Simulation summary

Within ωB97M-V//ωB97X-D3(BJ), gaseous Mo(acac)3⁻ (triplet, anion of: tris(acetylacetonato)molybdenum) (remark: spin-contaminated) is found to have an E_elec(S = 2) − E_elec(S = 1) of 0.41 eV.